formula	space group	case	theory	remark	result	measured
WSe₃Cl	P1̄	-	r2SCAN+rVV10	-	energy of formation -0.41 eV/atom	-
RaBaPt	F-43m	(110) surface	r2SCAN+rVV10	-	work function 2.39 eV	-
Gd2Cu3	Cmce	-	r2SCAN meta-GGA	-	calculated band gap 0.00 eV	-
ScFeP	Pnma	-	r2SCAN meta-GGA	-	largest atomic moment 2.44 μB; magnetisation 0.54 T; size of the spin polarisation at Fermi level 69 %; lead of parallel spins over the best other order 48 meV per magnetic atom	-
HfO2: monoclinic HfO2 with 4 O added, structure 783c5f	-	-	r2SCAN meta-GGA	-	energy from the start -0.83 eV	-
CsGeF₃	R3m	-	HSE06 hybrid DFT	-	calculated least direct gap 4.90 eV	-
L21 YCu₂In(100) surface	-	-	DFT (PBE)	-	surface energy 1.21 J/m2	-
CdTe with 50% ZnTe, doped with 10^17 cm⁻³ P, grown at 1000 °C with anion share 0	-	-	our DFT code (r2SCAN)	-	log10 of the holes per cm³ 17.65; supersaturation -1.39 eV	-
Si: the Si(001) surface with 1 P and 1 H added, structure 26a364	-	-	our DFT code (PBEsol)	-	energy from the start -1.38 eV	-
sodium hexachlorozirconate(IV)	R3̄	-	r2SCAN+rVV10	-	density 2.54 g/cm³; energy above competing phases -23 meV/atom; cohesive energy 3.95 eV/atom	Na2ZrCl6 (P-3m1): density = 2.34 g/cm³
SnSe with 10^18.35 sodium dopant atoms per cubic centimetre, synthesized at 330 °C with the anion share set to 1	-	-	VASP (PBEsol with hybrid band edges)	an upper limit	log10 of the compensating charge per cm³ 12	-
ThNb₂N₄	C2/m	-	r2SCAN meta-GGA	-	density 8.02 g/cm³; cohesive energy 6.76 eV/atom; states at Fermi level 0.42 per eV per atom	-
ilmenite-type ZnGeO3	R-3	ion: Zn, by: vacancy, directions: 1	PBEsol (on a learned potential's structures, which DFT didn't relax again where its forces were small, with any size correction from that potential's own relaxations)	-	migration barrier for Zn by vacancies 0.58 eV	-
Rb₃MgH₅	Immm	-	r2SCAN meta-GGA	-	net moment 0.00 μB/atom	-
YVSi	P4/nmm	-	r2SCAN meta-GGA	-	calculated band gap 0.00 eV	-
TiN: the TiN(001) surface with 1 C, 1 O and 2 H added, and 1 Ti removed, structure 77dcc4	-	-	our DFT code (PBEsol)	-	energy from the start 0.64 eV	-